Simulation summary

[PBEsol on rescaled r²SCAN geometries] Cu (Fm-3m), Mo-C pair (Mo on Cu's site and interstitial C), 108-site supercell (remark: not checked against measurements; only an order of magnitude, with no vibrational entropy): log₁₀ Keq for the pairing reaction X + Y ⇌ XY at 100 °C (dilute limit, concentrations normalized per host atom) = 17.4, log₁₀ Keq for the pairing reaction X + Y ⇌ XY at 400 °C (dilute limit, concentrations normalized per host atom) = 10.0